{"formula": "amorphous InGaZnO4 of low density (5.53 g/cm³)", "case": "O atom (bonded to 2 In and 1 Zn; 2.70 Å from the defect) at interstitial H (charge -1; as H on metal; nearest metals In at 2.0 Å, In at 2.0 Å, Zn at 2.4 Å, Zn at 2.9 Å and In at 3.1 Å)", "xc": "HSE06 on r²SCAN geometries", "remark": "such values missed their lab check; a learned potential made the glass; usually not the lowest form at this charge", "oxygen-17 quadrupolar coupling C_Q [MHz]": 4.84}